First-principles data

Q: What does DFT-PBEsol give for a (100)-oriented surface of NbSiAs (P4/nmm) (8.7 Å film)?
A: The surface energy γ is 2.10 J m⁻².